DFT results

formula & system & theory & remark & result \\
\hline
hydrogenated amorphous SiC with 42 atomic percent hydrogen (simulated as Si$_{40}$C$_{44}$H$_{60}$) & reaction Si-CH3 + NH3 → Si-NH2 + CH4 of one molecule with one Si-CH3 bond, at one 1.89 Å bond picked as typical, with the attacked Si bonded to 4 C, and the leaving C to 3 H and 1 Si at angles of 104°, 109° and 122° to the bond & transition-state theory on r2SCAN+rVV10 & not checked against measurements; the glass is a bond-switching model; may be several orders of magnitude too high; no tunnelling or back reaction & base-10 logarithm of the unimolecular rate constant in s⁻¹ for reaction of the pre-reactive complex at 25 °C -34.2; log10 of the number of reactions per bond per second at 25 °C when equilibrated with the gas at 1 bar -35.0 \\
m-ZrO$_{2}$ & lithium atom occupying a zirconium lattice site, in its lowest form at each charge & HSE06 & a doubtful state; the supercell may bias an open shell's anisotropy; not checked against measurements & formation energy relative to the unstrained crystal at -1.5% hydrostatic volume strain, defect charge 0 55 meV; formation energy relative to the unstrained crystal at +1.5% hydrostatic volume strain, defect charge 0 -42 meV; E$_{form}$(ε$_{biax}$ = -2%) − E$_{form}$(ε$_{biax}$ = 0), (001) plane, q = 0 24 meV; E$_{form}$(ε$_{biax}$ = +2%) − E$_{form}$(ε$_{biax}$ = 0), (001) plane, q = 0 -135 meV; change in defect formation energy at -1% strain under uniaxial stress along [100], charge state 0 67 meV; change in defect formation energy at +1% strain under uniaxial stress along [100], charge state 0 -65 meV \\
gaseous SiMeEt & name: ethyl(methyl)silicon & ωB97M-V without VV10//ωB97X-D3(BJ) & - & magnitude of the dipole moment 1.24 D \\
the gas-phase dissociative ionization e⁻ + Nb(NtBu)F3 → Nb(NtBu)F2⁺ + F + 2 e⁻ & - & ωB97M-V//ωB97X-D3(BJ) & not checked against measurements & 0 K thermochemical threshold energy 13.81 eV \\
HfO$_{2}$(-111) (monoclinic, chlorinated surface, 9.2 Cl/nm²) & reaction Hf(NMe2)3* + Cl* + HNMe2(g) → Hf(NMe2)4* + HCl(g) at a top Hf atom (originally bonded to 4 O and 3 Cl), 1.31 nm² cell & r2SCAN+rVV10 & not checked against measurements; a state may be metastable; includes the strain of a crowded layer; may include a rearrangement of the surface & ΔE$_{uptake}$ of the ligand 1.75 eV \\
Hf$_{0.5}$Zr$_{0.5}$O$_{2}$:C (Pca2₁, C on 12.5% of cation sites) & stress-free, one quasi-random Hf14Zr14C4O64 cell, single domain, axis 1 the long one and 3 along the polarization as counted from fluorite & r2SCAN+rVV10 & not checked against measurements; uncertain, as one strain is very soft; functionals disagree widely & piezoelectric coefficient d$_{33}$ -0.5 pm/V \\
the gas-phase dissociative electron attachment e⁻ + As(vinyl) → As + C2H3⁻ & - & r2SCAN-D4//ωB97X-D3(BJ) & not checked against measurements & 0 K thermochemical threshold energy 2.40 eV \\
β-Si$_{3}$N$_{4}$(0001) bearing 6.0 NH$_{2}$ groups and 6.0 NH groups per nm² & reaction N-H* + Ta(NMe2)5 → N-Ta(NMe2)4* + HNMe2 (first ligand exchange), 1.50 nm² cell & r2SCAN+rVV10 & - & zero-point correction to E$_{a}$ from the adsorbed state -0.10 eV; ΔE$_{ZPE}$ of the TS with respect to the separated reactants -0.09 eV; zero-point energy correction to the adsorption energy before reaction 0.01 eV; change in the reaction energy on including ZPE, for separated reactants going to separated products -0.03 eV \\